DFT results

Within r2SCAN+rVV10, C12H16BrFN2Pd [P-1] is found to have a principal EFG component V_zz at the Br site of 25.1 ×10²¹ V/m², an asymmetry parameter of the electric field gradient at Br of 0.24, a Br quadrupolar coupling constant C_Q (absolute value) of 187 MHz, a position of the highest-frequency peak in the bromine NQR spectrum of 94.6 MHz, a principal EFG component V_zz at the F site of 27.1 ×10²¹ V/m² and an asymmetry parameter of the electric field gradient at F of 0.14.

Within DFT (r2SCAN), antiperovskite Sm3InN is found to have a principal EFG component V_zz at the In site of 0.00 ×10²¹ V/m² and a principal EFG component V_zz at the N site of 0.00 ×10²¹ V/m².

Within DFT (r2SCAN), Y3NiB7 [Cmcm] is found to have a principal EFG component V_zz at the Ni site of -2.25 ×10²¹ V/m², an asymmetry parameter of the electric field gradient at Ni of 0.49, a Ni quadrupolar coupling constant C_Q (absolute value) of 8.81 MHz and a position of the highest-frequency peak in the nickel NQR spectrum of 4.58 MHz.

Within r2SCAN+rVV10, BaSrMgSbP [Cmc2_1] is found to have a principal EFG component V_zz at the Sb site of -13.8 ×10²¹ V/m², an asymmetry parameter of the electric field gradient at Sb of 0.43, a Sb quadrupolar coupling constant C_Q (absolute value) of 182 MHz, a position of the highest-frequency peak in the antimony NQR spectrum of 52.7 MHz, a principal EFG component V_zz at the P site of -2.99 ×10²¹ V/m² and an asymmetry parameter of the electric field gradient at P of 0.54.

Cu2MgSnTe4 [I-4] was studied in r2SCAN+rVV10, where its principal EFG component V_zz at the Mg site equals 0.103 ×10²¹ V/m², its asymmetry parameter of the electric field gradient at Mg equals 0.00, its Mg quadrupolar coupling constant C_Q (absolute value) equals 0.493 MHz, its position of the highest-frequency peak in the magnesium NQR spectrum equals 0.148 MHz, its principal EFG component V_zz at the Sn site equals 0.28 ×10²¹ V/m² and its asymmetry parameter of the electric field gradient at Sn equals 0.00.

Within r2SCAN+rVV10, AgCu2NbSe4 [P-42m] is found to have a principal EFG component V_zz at the Nb site of 3.97 ×10²¹ V/m², an asymmetry parameter of the electric field gradient at Nb of 0.00, a Nb quadrupolar coupling constant C_Q (absolute value) of 30.8 MHz, a position of the highest-frequency peak in the niobium NQR spectrum of 5.13 MHz, a principal EFG component V_zz at the Se site of -6.27 ×10²¹ V/m² and an asymmetry parameter of the electric field gradient at Se of 0.07.

MnFe3Si4 [R3] was studied in DFT (r2SCAN), where its principal EFG component V_zz at the Mn site equals -0.79 ×10²¹ V/m², its asymmetry parameter of the electric field gradient at Mn equals 0.00, its Mn quadrupolar coupling constant C_Q (absolute value) equals 6.31 MHz, its position of the highest-frequency peak in the manganese NQR spectrum equals 1.89 MHz, its principal EFG component V_zz at the Fe site equals -1.64 ×10²¹ V/m² and its asymmetry parameter of the electric field gradient at Fe equals 0.24.

Within DFT (r2SCAN), Na2UO3(IO3)4 [C2] is found to have a principal EFG component V_zz at the U site of 87.0 ×10²¹ V/m² and an asymmetry parameter of the electric field gradient at U of 0.51.

Zr6CuC4 [Cmcm] was studied in DFT (r2SCAN), where its principal EFG component V_zz at the Cu site equals -4.98 ×10²¹ V/m², its asymmetry parameter of the electric field gradient at Cu equals 0.30, its Cu quadrupolar coupling constant C_Q (absolute value) equals 26.5 MHz and its position of the highest-frequency peak in the copper NQR spectrum equals 13.5 MHz.

NbVMo14 [Cmmm] was studied in DFT (r2SCAN), where its principal EFG component V_zz at the Nb site equals 0.45 ×10²¹ V/m², its asymmetry parameter of the electric field gradient at Nb equals 0.01, its Nb quadrupolar coupling constant C_Q (absolute value) equals 3.45 MHz, its position of the highest-frequency peak in the niobium NQR spectrum equals 0.574 MHz, its principal EFG component V_zz at the V site equals -0.66 ×10²¹ V/m² and its asymmetry parameter of the electric field gradient at V equals 0.31.

Pd4AuAs [C2/m] was studied in DFT (r2SCAN), where its principal EFG component V_zz at the As site equals 11.7 ×10²¹ V/m², its asymmetry parameter of the electric field gradient at As equals 0.19, its As quadrupolar coupling constant C_Q (absolute value) equals 88.0 MHz and its position of the highest-frequency peak in the arsenic NQR spectrum equals 44.3 MHz.

Within DFT (r2SCAN), NiRh2S2 [Ibam] is found to have a principal EFG component V_zz at the S site of -3.38 ×10²¹ V/m², an asymmetry parameter of the electric field gradient at S of 0.10, a S quadrupolar coupling constant C_Q (absolute value) of 5.66 MHz and a position of the highest-frequency peak in the sulfur NQR spectrum of 2.84 MHz.

Within r2SCAN+rVV10, Sr6As2PN [P2_1/c] is found to have a principal EFG component V_zz at the N site of 1.15 ×10²¹ V/m², an asymmetry parameter of the electric field gradient at N of 0.77, a N quadrupolar coupling constant C_Q (absolute value) of 0.568 MHz and a position of the highest-frequency peak in the nitrogen NQR spectrum of 0.535 MHz.

Within DFT (r2SCAN), MgTiPt2 [P4/mmm] is found to have a principal EFG component V_zz at the Mg site of -0.06 ×10²¹ V/m², an asymmetry parameter of the electric field gradient at Mg of 0.00, a Mg quadrupolar coupling constant C_Q (absolute value) of 0.273 MHz, a position of the highest-frequency peak in the magnesium NQR spectrum of 0.082 MHz, a principal EFG component V_zz at the Ti site of 0.10 ×10²¹ V/m² and an asymmetry parameter of the electric field gradient at Ti of 0.00.

Within DFT (r2SCAN), CaAg2Au4Ga [R-3m] is found to have a principal EFG component V_zz at the Ca site of 0.33 ×10²¹ V/m², an asymmetry parameter of the electric field gradient at Ca of 0.00, a Ca quadrupolar coupling constant C_Q (absolute value) of 0.321 MHz, a position of the highest-frequency peak in the calcium NQR spectrum of 0.069 MHz, a principal EFG component V_zz at the Ag site of 0.46 ×10²¹ V/m² and an asymmetry parameter of the electric field gradient at Ag of 0.00.

Within r2SCAN+rVV10, CsYUSe5 [Cmcm] is found to have a principal EFG component V_zz at the Cs site of 5.02 ×10²¹ V/m², an asymmetry parameter of the electric field gradient at Cs of 0.75, a Cs quadrupolar coupling constant C_Q (absolute value) of 0.416 MHz, a position of the highest-frequency peak in the cesium NQR spectrum of 0.084 MHz, a principal EFG component V_zz at the Y site of 4.15 ×10²¹ V/m² and an asymmetry parameter of the electric field gradient at Y of 0.31.

LiTa2H6 [C2/m] was studied in DFT (r2SCAN), where its principal EFG component V_zz at the Li site equals -0.05 ×10²¹ V/m², its asymmetry parameter of the electric field gradient at Li equals 0.04, its Li quadrupolar coupling constant C_Q (absolute value) equals 0.044 MHz, its position of the highest-frequency peak in the lithium NQR spectrum equals 0.022 MHz, its principal EFG component V_zz at the Ta site equals 2.73 ×10²¹ V/m² and its asymmetry parameter of the electric field gradient at Ta equals 0.39.

Within r2SCAN+rVV10, RbTl2PaCl8 [P2/m] is found to have a principal EFG component V_zz at the Pa site of 26.7 ×10²¹ V/m² and an asymmetry parameter of the electric field gradient at Pa of 0.45.

erbium disilicate (Er2Si2O7) [P2_1/c] was studied in DFT (r2SCAN), where its principal EFG component V_zz at the Si site equals 1.89 ×10²¹ V/m² and its asymmetry parameter of the electric field gradient at Si equals 0.59.

Within r2SCAN+rVV10, Cs2Au2ThSe4 [C2/m] is found to have a principal EFG component V_zz at the Cs site of -5.48 ×10²¹ V/m², an asymmetry parameter of the electric field gradient at Cs of 0.15, a Cs quadrupolar coupling constant C_Q (absolute value) of 0.454 MHz, a position of the highest-frequency peak in the cesium NQR spectrum of 0.097 MHz, a principal EFG component V_zz at the Th site of 17.4 ×10²¹ V/m² and an asymmetry parameter of the electric field gradient at Th of 0.21.

Within DFT (r2SCAN), Rb2OsF8 [Imm2] is found to have a principal EFG component V_zz at the Rb site of -6.42 ×10²¹ V/m², an asymmetry parameter of the electric field gradient at Rb of 0.55, a Rb quadrupolar coupling constant C_Q (absolute value) of 20.7 MHz and a position of the highest-frequency peak in the rubidium NQR spectrum of 10.9 MHz.

V4MnSi3 [I4/mcm] was studied in DFT (r2SCAN), where its principal EFG component V_zz at the V site equals -2.84 ×10²¹ V/m², its asymmetry parameter of the electric field gradient at V equals 0.14, its V quadrupolar coupling constant C_Q (absolute value) equals 3.58 MHz, its position of the highest-frequency peak in the vanadium NQR spectrum equals 0.765 MHz, its principal EFG component V_zz at the Mn site equals -4.49 ×10²¹ V/m² and its asymmetry parameter of the electric field gradient at Mn equals 0.73.

Sr3RhAmO6 [R-3c] was studied in DFT (r2SCAN), where its principal EFG component V_zz at the Sr site equals -4.77 ×10²¹ V/m², its asymmetry parameter of the electric field gradient at Sr equals 0.87, its Sr quadrupolar coupling constant C_Q (absolute value) equals 35.2 MHz, its position of the highest-frequency peak in the strontium NQR spectrum equals 5.49 MHz, its principal EFG component V_zz at the Rh site equals 5.24 ×10²¹ V/m² and its asymmetry parameter of the electric field gradient at Rh equals 0.00.

Within DFT (r2SCAN), Nb12Zn3Al [Pmmm] is found to have a principal EFG component V_zz at the Al site of -0.09 ×10²¹ V/m², an asymmetry parameter of the electric field gradient at Al of 0.30, an Al quadrupolar coupling constant C_Q (absolute value) of 0.308 MHz and a position of the highest-frequency peak in the aluminum NQR spectrum of 0.091 MHz.